Simulation summary

Within MACE-MPA-0 (machine-learned potential), Ba<sub>2</sub>BeO<sub>3</sub> [Cmce, orthorhombic] is found to have a Hill-averaged shear modulus G<sub>H</sub> of 36.11 GPa, an E<sub>VRH</sub> of 94.20 GPa, a Poisson's ratio ν<sub>H</sub> in the Hill approximation of 0.304, an aggregate compressional wave velocity V<sub>P</sub> of 4.758 km/s, a shear sound speed (polycrystalline) of 2.523 km/s and a θ<sub>D</sub> from the mean sound velocity of 331.9 K.
Within r2SCAN meta-GGA, BaSb<sub>2</sub> [P2<sub>1</sub>/m, monoclinic] (+3% biaxial strain in (001), no Poisson relaxation) is found to have an electronic DOS in a window of about ±0.2 eV centered on the Fermi energy of 0.130 states/eV per atom, an elastic strain energy of 16.18 meV per atom and an average in-plane stress (σ<sub>xx</sub> + σ<sub>yy</sub>)/2 (tensile > 0) of 2.215 GPa.